Computed values

| compound | case | method | result |
|---|---|---|---|
| fourth intermediate in the aqueous cleavage of the Ti-O bond of Ti(OSiH3)2(OH)-OSiH3 (a cluster model of a silicate of Ti) by H2O2 (keeping its O-O bond) | 3 further explicit waters, etchant at 1 mol/L, a path on which the metal first binds the new group; at this point: with the bond whole and a new group other than water on the metal | ωB97M-V/SMD//B3LYP-D4 | bond order (Wiberg) of the Ti–O linkage to the departing fragment 0.74; central Ti atomic charge (IAO) 1.43 e; net atomic charge of the leaving O from IAO population analysis -0.94 e |
| third intermediate in the aqueous cleavage of the Ti-O bond of Ti(OH)F2-OTi(OH)3 (a cluster model of TiO2) by H2O2 (keeping its O-O bond) | 3 further explicit waters, etchant at 1 mol/L, a path on which the metal first binds the new group; at this point: with the bond whole and a new group other than water on the metal | ωB97M-V/SMD//B3LYP-D4 | bond order (Wiberg) of the Ti–O linkage to the departing fragment 0.68; central Ti atomic charge (IAO) 1.54 e; net atomic charge of the leaving O from IAO population analysis -0.70 e |
| reaction intermediate for cleavage of the Ti–O bond in Ti(OH)F₂-OTi(OH)₃ (TiO₂ cluster model) by HCl in aqueous solution | 3 further explicit waters, etchant at 1 mol/L, its parts already together, a path on which the metal first binds the new group; at this point: with the bond whole and a new group other than water on the metal | ωB97M-V/SMD//B3LYP-D4 | bond order (Wiberg) of the Ti–O linkage to the departing fragment 0.46; central Ti atomic charge (IAO) 1.48 e; net atomic charge of the leaving O from IAO population analysis -0.78 e; WBI(Ti–Cl, new bond) 0.71 |
| the second intermediate in the aqueous cleavage of the Ti-O bond of Ti(OH)2F-OTi(OH)3 (a cluster model of TiO2) by H2O2 (keeping its O-O bond) | 3 further explicit waters, etchant at 1 mol/L, a path on which the metal first binds the new group; at this point: with the bond whole and a new group other than water on the metal | ωB97M-V/SMD//B3LYP-D4 | bond order (Wiberg) of the Ti–O linkage to the departing fragment 0.66 |